DFT results

Within r²SCAN, K2BaIrO5 (Immm) (at 4 GPa) is found to have a longest Ir bond length in the first coordination shell of 1.940 Å and a ΔV/V0 of -4.510 %.
Nb5Ir7 (Pmm2) (+3.6% biaxial strain in the (001) plane) was studied in r²SCAN, where its longest Ir bond length in the first coordination shell equals 3.080 Å and its ε⊥ (normal to the (001) plane) equals -3.800 %.